Simulation summary

When Sr7PbCu16O24 in Pmmm is calculated with HSE06, on the structure from r²SCAN+U, of the electrons alone, at long wavelengths, the index of refraction (n) is 2.180 and the birefringence is 0.567.
We ran r2SCAN on rhombohedral AcMo6Se8 in R-3, #148 and found that its modulus of rigidity (G) is 34 GPa and its elastic modulus (E) is 88 GPa.
We ran r2SCAN on tetragonal BaV4C4 in P-42m, #111 and found that its crystallographic density D_x is 5.02 g cm⁻³, its energy above the convex hull of competing phases is 226 meV per atom, its cohesive energy is 6.01 eV/atom and its total density of states (TDOS) at E_F is 0.31 per eV per atom.
When rhombohedral CuGePSe in R3m, #160 is calculated with r2SCAN, the total magnetic moment per atom is 0.00 Bohr magnetons per atom.
We ran r²SCAN+rVV10 on tetragonal La3RuSbSiO2Br in P4/nmm, #129 and found that its modulus of rigidity (G) is 35 GPa and its elastic modulus (E) is 90 GPa.
When the (01-12) surface plane of trigonal NiPdSb2 in P-3m1, #164 (spin polarization neglected) is calculated with r²SCAN+rVV10, the surface energy per unit area is 1.09 J m-2.
When orthorhombic perovskite BiInO3 in Pna2_1, #33 is calculated with HSEsol, the calculated band gap is 4.16 eV.
We ran r²SCAN+rVV10 on RbNi6In4 in P-3m1 and found that its mean atomic volume is 18.1 A^3/atom.
When the (101) surface of FeNiP in P4/nmm is calculated with r2SCAN, the surface energy per unit area is 1.50 J m-2.
We ran r2SCAN on MnFe14Ge in Cmmm and found that its crystallographic density D_x is 7.92 g cm⁻³, its energy above the convex hull of competing phases is 37 meV per atom, its cohesive energy is 4.53 eV/atom and its total density of states (TDOS) at E_F is 0.64 per eV per atom.
When monoclinic Li2VO3(OH) in P2_1, #4 (scheme: MBD-FI, parts: layers) is calculated with HSE06 without dispersion (on r²SCAN+rVV10's structures), the exfoliation energy (HSE06, no vdW correction) is 21.9 meV/Å^2.
When the (103) surface of LaNi2Si2 in I4/mmm (slab: large) is calculated with r2SCAN, the adsorption energy E_ads of H at the r2SCAN level is -0.46 eV, the adsorption energy E_ads of N at the r2SCAN level is -1.23 eV and the difference in adsorption energies (H minus N) at the r²SCAN level is 0.77 eV.
We ran r2SCAN on tetragonal La2Rh2In in P4/mbm, #127 and found that its mean atomic volume is 23.4 A^3/atom.
When SnWO4 in I41/amd is calculated with r2SCAN, the crystallographic density D_x is 6.12 g cm⁻³, the energy above the convex hull of competing phases is 130 meV per atom and the cohesive energy is 5.66 eV/atom.
We ran r2SCAN on orthorhombic HfFeAl in Cmcm, #63 and found that its bulk modulus B is 130 GPa.
We ran r2SCAN on triclinic Ag7CuMnGa7O8S8 in P1, #1 and found that its crystallographic density D_x is 4.90 g cm⁻³, its energy above the convex hull of competing phases is 123 meV per atom and its cohesive energy is 3.92 eV/atom.
When triclinic ScHf8TiN12 in P-1, #2 is calculated with r2SCAN, the crystallographic density D_x is 10.34 g cm⁻³, the energy above the convex hull of competing phases is 20 meV per atom, the cohesive energy is 7.23 eV/atom and the total density of states (TDOS) at E_F is 0.18 per eV per atom.
We ran PBEsol on monoclinic KHf2TiN4 in Pm, #6 and found that its formation energy per atom is -1.51 eV/atom.
When ErCl2 in R3m is calculated with r²SCAN+D4, the formation energy per atom is -2.37 eV/atom.
We ran r2SCAN on hexagonal NbC in P6_3/mmc, #194 and found that its calculated band gap is 0.00 eV. Experiment gives NbC (NaCl type, Fm-3m) a band gap of 0 eV (a metal, no gap).
We ran r2SCAN on cubic Sr3Pd4H12 in Im-3m, #229 and found that its crystallographic density D_x is 5.56 g cm⁻³, its energy above the convex hull of competing phases is 7 meV per atom, its cohesive energy is 3.08 eV/atom and its total density of states (TDOS) at E_F is 0.17 per eV per atom.
When CsRbCa2HfNb2O10 in P21 is calculated with r2SCAN, the crystallographic density D_x is 5.47 g cm⁻³, the energy above the convex hull of competing phases is 4 meV per atom and the cohesive energy is 6.20 eV/atom.
We ran HSEsol on monoclinic ZnGeO3 in C2/c, #15 and found that its formation energy per atom is -1.71 eV/atom.
When the (101) surface plane of orthorhombic AgMnVO4 in Pnma, #62 (slab: large) is calculated with the study of adsorption in HSE06 (starting from r²SCAN's structures), the E_ads of CO (HSE06) is -0.65 eV.